Calculated properties

compound; space group; case; method; remark; orbital MR (B ⊥ I, Bλ = 100 T nm, three-axis average) [%]; orbital MR (B ⊥ I, Bλ = 1000 T nm, three-axis average) [%]; orbital Δρ∥/ρ0 averaged over three axes at Bℓ = 100 T·nm [%]; orbital Δρ∥/ρ0 averaged over three axes at Bℓ = 1000 T·nm [%]
HfNiGe; Pnma; r2SCAN-optimized geometry with lattice parameters b < a < c; r²SCAN+SOC + Boltzmann transport with a constant mean free path; not checked against measurements; 6.0; 140; 0.81; 8.9
L12 LaSn3; Pm-3m; r2SCAN structure; HSE06 + Boltzmann transport with a constant mean free path; not checked against measurements; 2.5; 53; 1.6; 23
La3Te4; I-43d; r²SCAN geometry; r²SCAN+SOC + Boltzmann transport with a constant mean free path; "not checked against measurements; without dispersion, so weakly bound layers or chains may lie too far apart"; 0.71; 16; 0.41; 6.5
V2IrB2; Pnnm; relaxed using the r2SCAN functional, c the shortest axis and b the longest; r²SCAN + Boltzmann transport with a constant mean free path; not checked against measurements; 1.9; 41; 0.92; 17
SrPtAs; P63/mmc; r²SCAN geometry; PBEsol + Boltzmann transport with a constant mean free path; not checked against measurements; 0.34; 13; 0.12; 2.7
La2Al3Ge4; Cmce; r2SCAN structure, axes a < c < b; HSE06 + Boltzmann transport with a constant mean free path; not checked against measurements; 2.7; 57; 1.2; 20
β′-AgZn; Pm-3m; r2SCAN structure; PBEsol + Boltzmann transport with a constant mean free path; not checked against measurements; 0.62; 16; 0.16; 6.2
Y3Au2; P4/mbm; r²SCAN geometry; PBEsol + Boltzmann transport with a constant mean free path; not checked against measurements; 2.3; 57; 1.1; 22
Y3Ge4; Cmcm; r2SCAN-relaxed structure, a < b < c; r²SCAN+SOC + Boltzmann transport with a constant mean free path; not checked against measurements; 2.6; 55; 0.64; 8.0
BaGe; Cmcm; relaxed using the r2SCAN functional, c the shortest axis and b the longest; PBEsol + Boltzmann transport with a constant mean free path; not checked against measurements; 2.1; 99; 0.31; 5.3
SrAu2Ga2; P4/nmm; r²SCAN geometry; PBEsol + Boltzmann transport with a constant mean free path; not checked against measurements; 2.9; 83; 1.1; 16
LuNiAl4; Cmcm; r2SCAN structure, axes a < c < b; HSE06 + Boltzmann transport with a constant mean free path; not checked against measurements; 2.6; 52; 1.8; 27
SnNb3S6; P6322; r²SCAN geometry; r²SCAN + Boltzmann transport with a constant mean free path; not checked against measurements; 0.76; 37; 0.026; 0.28
η-TiNi3; P63/mmc; r2SCAN structure; r²SCAN + Boltzmann transport with a constant mean free path; not checked against measurements; 0.82; 44; 0.12; 3.0
Hf2CuSb3; P-4m2; r2SCAN structure; HSE06 + Boltzmann transport with a constant mean free path; not checked against measurements; 1.5; 58; 0.40; 5.7
La4C2Br5; Immm; r2SCAN-relaxed structure, a < b < c; HSE06 + Boltzmann transport with a constant mean free path; "not checked against measurements; without dispersion, so weakly bound layers or chains may lie too far apart"; 0.94; 55; 0.46; 10
MgCu4In; F-43m; r²SCAN geometry; r²SCAN + Boltzmann transport with a constant mean free path; not checked against measurements; 1.6; 45; 0.92; 23
Na2Li5Sn4; R-3m; r²SCAN geometry; r²SCAN + Boltzmann transport with a constant mean free path; not checked against measurements; 2.8; 120; 0.98; 33
YOsB4; Pbam; relaxed using the r2SCAN functional, c the shortest axis and b the longest; r²SCAN+SOC + Boltzmann transport with a constant mean free path; not checked against measurements; 2.4; 60; 0.49; 8.5
HfOsP; P-62m; r²SCAN geometry; PBEsol + Boltzmann transport with a constant mean free path; not checked against measurements; 2.5; 61; 1.3; 28
YZn5; P6/mmm; r²SCAN geometry; LAK + Boltzmann transport with a constant mean free path; not checked against measurements; 2.3; 47; 1.1; 19
Ta2NiS5; Cmcm; r2SCAN-relaxed structure, a < b < c; PBEsol + Boltzmann transport with a constant mean free path; "not checked against measurements; without dispersion, so weakly bound layers or chains may lie too far apart; it has a gap, or nearly one, in some functional, so may be no metal"; 6.2; 97; 3.9; 23
Zr2PdH2; I4/mmm; r²SCAN geometry; HSE06 + Boltzmann transport with a constant mean free path; not checked against measurements; 1.2; 39; 0.53; 13
Pd3Bi; Pmma; DFT structure at the r2SCAN level, a axis longest and c shortest; PBEsol + Boltzmann transport with a constant mean free path; not checked against measurements; 2.3; 50; 1.2; 16